Simulation summary

r2SCAN+rVV10 predicts that OsSb16Si16Te47 in P1 has a density of 5.67 g/cm³, an energy above competing phases of 48 meV/atom, a cohesive energy of 3.20 eV/atom and a states at Fermi level of 0.18 per eV per atom.
r2SCAN meta-GGA gives BGaTa4 in Cmcm, No. 63 a density of 14.72 g/cm³, an energy above competing phases of 153 meV/atom, a cohesive energy of 7.15 eV/atom and a states at Fermi level of 0.51 per eV per atom.
r2SCAN meta-GGA gives gallium(III) telluride (Ga2Te3) in Cc, No. 9 a net magnetic moment of 0.0 μB/atom.
r2SCAN meta-GGA gives AlB2-type yttrium diboride a shear modulus of 158 GPa and a Young's modulus of 360 GPa.
r2SCAN meta-GGA gives RhSiTa in Pnma, No. 62 a formation energy of -0.9 eV/atom.
r2SCAN+rVV10 predicts that perovskite yttrium chromite has a volume of 11 Å³/atom.
r2SCAN meta-GGA predicts that the (001) surface of potassium tungstate (K2WO4) in I4/mmm, No. 139 has an ionization energy of 4.2 eV.
HSE06, on the structure from r2SCAN, of the electrons alone, at long wavelengths gives Nd3FeO6 in Cmc21 a birefringence of 0.039 and a refractive index of 2.006.
r2SCAN meta-GGA predicts that AsBi15O64V16 in I-4m2, No. 119 has a volume of 14 Å³/atom.
r2SCAN meta-GGA predicts that HNa2O5PZn (11-1) in P21/c, No. 14 has a surface energy of 0.6 J/m2.
HSE06+D3 predicts that AsBi3Te3 in R3m, No. 160 has a formation energy of -0.2 eV/atom.
r2SCAN+rVV10 gives Bi2CaZn in P4/nmm, No. 129 (remark: with spin-orbit coupling) an energy above competing phases of 54 meV/atom.
r2SCAN meta-GGA gives PtRh3 in I4/mmm, No. 139 a density of 14.83 g/cm³, an energy above competing phases of -1 meV/atom, a cohesive energy of 5.50 eV/atom and a states at Fermi level of 1.42 per eV per atom.
evGW0 predicts that N2O2S4 in P-1, No. 2 has a calculated band gap of 4.4 eV.
r2SCAN+rVV10 predicts that monoclinic vanadium ditelluride (remark: the magnetic order is undecided) has a net magnetic moment of 0.5 μB/atom.
r2SCAN+rVV10 predicts that GePt3Y (001) in P4mm, No. 99 has a surface energy of 1.5 J/m2.
derived from a search for surface states (r2SCAN) gives beryllium diphosphide (BeP2) in C2/c, No. 15 (remark: may differ on a face or cut of like energy) a share of the crystal's semilocal gap that the face keeps of 97 %.
r2SCAN meta-GGA predicts that the (11-3) surface of Mn2Fe3 in C2/c has a work function of 4.0 eV.
BEEF-vdW, on RPBE's structures gives AgAsGeS (0001) in R3m, No. 160 an adsorption energy of COOH by BEEF-vdW of -0.05 eV, an adsorption energy of COOH less that of HCOO by BEEF-vdW of 0.27 eV and an adsorption energy of HCOO by BEEF-vdW of -0.31 eV.
DFT (PBEsol) predicts that the (105) surface of Ta3W2 in I4/mmm has a work function of 4.9 eV.
HSE06 hybrid DFT gives CaSn2F6 in P21/c a calculated least direct gap of 4.60 eV and a calculated band gap with spin-orbit coupling of 4.31 eV.
r2SCAN+rVV10 predicts that IMo3S3 in R-3, No. 148 has a calculated band gap of 0.0 eV. As measured, IMo3S3 (R-3) has a band gap of 0 eV (a metal, no gap).
r2SCAN+rVV10, against HSE06's band edges predicts that molybdenum on the selenium site in Au2O10Se3 in Cmc21, No. 36 has a defect's donor level, below the conduction-band bottom of 2.34 eV, a defect's deepest level, from the nearer band edge of 0.32 eV, a peak of the defect's emission of 1.34 eV and a defect's classical barrier to capture of 0.42 eV.
r2SCAN+rVV10 gives a neutral tellurium vacancy defect in AgCuGeTe4Zn in I-4, No. 82 a change of the net moment by a vacancy of 0.00 μB.
r2SCAN+rVV10 gives CdPSb in Pna21, No. 33 a volume of 29 Å³/atom.
r2SCAN meta-GGA predicts that hydrogen in an interstitial position in lead dioxide (PbO2) in Pnma, No. 62 has a binding energy of one added H atom of 2.03 eV, a volume that one added H atom takes up of 7.4 Å³ and a change of the cell's net moment with one H atom added of 0.00 μB.
r2SCAN+U+rVV10 predicts that MgMn2SnO6 in R3 has a density of 5.39 g/cm³ and an energy above competing phases of 48 meV/atom.
r2SCAN meta-GGA predicts that Ruddlesden–Popper Ba3O7Zr2 has a formation energy of -3.5 eV/atom.
r2SCAN+rVV10 predicts that GaSnY2 in P21/m, No. 11 has a volume of 25 Å³/atom.
r2SCAN+U gives pyrochlore gadolinium ruthenate a bulk modulus of 205 GPa.
the study of a defect in DD-RSH-CAM (with r2SCAN's lattice and size correction) gives hydrogen in an interstitial position in Al2O7Si2 in C2/c, No. 15 a defect's donor level by DD-RSH-CAM, below the conduction-band bottom of 2.75 eV, a defect's acceptor level by DD-RSH-CAM, above the valence-band top of 6.96 eV, a defect's deepest level by DD-RSH-CAM, from the nearer band edge of 2.75 eV and a formation energy of interstitial H⁺ at the valence-band top, from H2 gas, by DD-RSH-CAM of -4.09 eV.
r2SCAN meta-GGA gives the (011) surface of Rh4GeAs3 in Pm a surface energy of 1.1 J/m2.